DFT results

Crystal; Case; Theory; Remark; Result
Al(CH3CH(CH2)CH3)3 adsorbed on Al/Ni-terminated NiAl(110) precovered with 1.2 iPr-amd per nm²; 1.64 nm² cell, iPr-amd: N,N'-diisopropylacetamidinate; optB88-vdW//rev-vdW-DF2; "the same calculation in rev-vdW-DF2 missed its lab check on clean surfaces; it may split as it lands"; adsorption energy (negative if bound) -0.85 eV
a-Si₃N₄ surface (4.3 NH₂ nm⁻², 4.3 NH nm⁻²); "band of the Si-N stretch of NH2 bonded to Si (the lower in wavenumber of 2 such; one mode per cell) at the reacting site after the step N-H* + HfCl4 → N-HfCl3* + HCl, 1.2 nm² per periodic cell"; PBEsol; "not checked against measurements; one small patch, and a learned potential made the glass; the product may have lower forms; rough, from few k-points"; infrared intensity (per cell, summed over both in-plane directions) 6.4 km/mol